First-principles data

GaNi2La2 (No. 65) by GGA-PBEsol (remark: without LO-TO splitting) → ω_max(Γ) 158 cm-1
ZnCu2Au (No. 25) by MACE-MPA-0 (machine-learned potential) (remark: without LO-TO splitting) → ω_max(Γ) 197 cm-1
ZrHfN2 (No. 59) by GGA-PBEsol (remark: without LO-TO splitting) → ω_max(Γ) 651 cm-1
MoW2TaP4 (No. 187) by SevenNet-l3i5 (machine-learned potential) (remark: without LO-TO splitting) → ω_max(Γ) 413 cm-1
Y5LaSb6 (No. 12) by GGA-PBEsol (remark: without LO-TO splitting) → ω_max(Γ) 179 cm-1
Pd10Mn (No. 12) by SevenNet-l3i5 (machine-learned potential) (remark: without LO-TO splitting) → ω_max(Γ) 200 cm-1
NiRhLaP2 (No. 129) by GGA-PBEsol (remark: without LO-TO splitting) → ω_max(Γ) 367 cm-1
AgBO2 (No. 15) by GGA-PBEsol (remark: without LO-TO splitting) → ω_max(Γ) 1221 cm-1
Zn3Mg2S4Se (No. 119) by GGA-PBEsol (remark: without LO-TO splitting) → ω_max(Γ) 395 cm-1
Ir6Hf5Mg (No. 71) by GGA-PBEsol (remark: without LO-TO splitting) → ω_max(Γ) 311 cm-1
Mn4NbZr (No. 164) by GGA-PBEsol (remark: without LO-TO splitting) → ω_max(Γ) 317 cm-1
Cs2SrZn2S4 (C2/m) by GGA-PBEsol (remark: without LO-TO splitting) → ω_max(Γ) 315 cm-1
GaAu2Y3 (No. 123) by GGA-PBEsol (remark: without LO-TO splitting) → ω_max(Γ) 166 cm-1
Nb4Ta5Zr (No. 123) by PET-MAD-S 1.6 (machine-learned potential) (remark: without LO-TO splitting) → ω_max(Γ) 169 cm-1
Al5Cu2Ni3 (No. 65) by EAM (force field) (remark: doubtful: it relaxed to a cell whose proportions differ from the given one's by over 8%; without LO-TO splitting) → ω_max(Γ) 310 cm-1
Nb2TiC (No. 194) by SevenNet-0 (machine-learned potential) (remark: without LO-TO splitting) → ω_max(Γ) 602 cm-1
Ag2SiTe3 (No. 14) by GGA-PBEsol (remark: without LO-TO splitting) → ω_max(Γ) 368 cm-1
Al4ScY3 (No. 123) by PET-OMat-S (machine-learned potential) (remark: without LO-TO splitting) → ω_max(Γ) 261 cm-1
Cr2W3V3 (No. 71) by GGA-PBEsol (remark: without LO-TO splitting) → ω_max(Γ) 324 cm-1
In7Pd2Ca (No. 139) by GGA-PBEsol (remark: without LO-TO splitting) → ω_max(Γ) 203 cm-1
TiNb3Hf2C6 (No. 12) by PET-OMat-S (machine-learned potential) (remark: without LO-TO splitting) → ω_max(Γ) 686 cm-1
TiNb2CN2 (I4/mmm) by MACE-MPA-0 (machine-learned potential) (remark: without LO-TO splitting) → ω_max(Γ) 611 cm-1
V2Ni13 (P-1) by MEAM (force field) (remark: without LO-TO splitting) → ω_max(Γ) 403 cm-1
PdSrBa2 (No. 71) by GGA-PBEsol (remark: without LO-TO splitting) → ω_max(Γ) 133 cm-1
ZrInSeS (R3m) by GGA-PBEsol (remark: without LO-TO splitting) → ω_max(Γ) 303 cm-1
Hf6N5 (No. 12) by GGA-PBEsol (remark: without LO-TO splitting) → ω_max(Γ) 568 cm-1
La3NTeSe (No. 11) by GGA-PBEsol (remark: without LO-TO splitting) → ω_max(Γ) 514 cm-1
CoPdAs6 (C2/m) by MACE-MPA-0 (machine-learned potential) (remark: without LO-TO splitting) → ω_max(Γ) 266 cm-1
InPtRhSc (No. 119) by MACE-MPA-0 (machine-learned potential) (remark: without LO-TO splitting) → ω_max(Γ) 223 cm-1
CrNa2O4 (No. 121) by PET-OMat-S (machine-learned potential) (remark: without LO-TO splitting) → ω_max(Γ) 882 cm-1
V3Te2 (I4/mmm) by rVV10 (remark: without LO-TO splitting) → ω_max(Γ) 323 cm-1
Ga3ZnY3Ge2 (No. 189) by PET-OMAD-S (machine-learned potential) (remark: without LO-TO splitting) → ω_max(Γ) 209 cm-1